Calculated properties

cluster of 4 Pt atoms on freestanding single-layer MoS2 with one S vacancy per 16 top-layer S sites (lowest form found, unreacted with the surface) was studied in r2SCAN+rVV10 (remark: this method missed its lab check; each separated part has a vacancy of its own), where its per-atom dissociation energy of the supported cluster into isolated adatoms equals -1.15 eV, its E_(N−1) + E1 − EN (adsorbed clusters and isolated adatom) equals -1.09 eV and its fragmentation energy into adsorbed clusters of 2 and 2 atoms equals 0.13 eV.
Pd at the Si position in 4H-silicon carbide (on the 2b site with 4 C neighbours at a mean 1.89 Å) was studied in r²SCAN, where its Bader charge of the Pd atom in charge state +2 equals 0.51 e, its Bader charge of the Pd atom in charge state +1 equals 0.47 e, its Bader charge of the Pd atom in charge state 0 equals 0.41 e, its Bader charge of the Pd atom in charge state -1 equals 0.35 e and its Bader charge of the Pd atom in charge state -2 equals 0.25 e.
An O atom (bonded to 2 In and 1 Ga; to 3 In and 1 Ga without the defect; 1.68 Å from the defect) at interstitial H (charge +1; as a hydroxyl; nearest metals In at 2.5 Å, In at 2.7 Å, In at 2.7 Å, In at 2.9 Å and In at 3.0 Å) in indium gallium oxide (amorphous, 3 In per 1 Ga) was studied in r²SCAN (remark: such values missed their lab check; a learned potential made the glass; includes a lasting rearrangement of the glass), where its ¹⁷O QCC (C_Q) equals 3.06 MHz and its electric field gradient asymmetry parameter equals 0.81.
Within RPBE on r2SCAN geometries, one impact of a neutral 35 eV Ar atom on dimerized Si(100) (2×1) with a single Cl chemisorbed on every dimer atom (incident along the normal, aimed at a point 0.1 Å from the highest Si atom, on a line that passes 0.75 Å from Cl 1.9 Å above the top and 0.10 Å from Si at the top, slab at 0 K, at the moment of the greatest force on the projectile) (remark: not checked against measurements; one trajectory, not a mean) is found to have a potential energy V (zero for the slab at rest with the projectile far away) of 14.39 eV.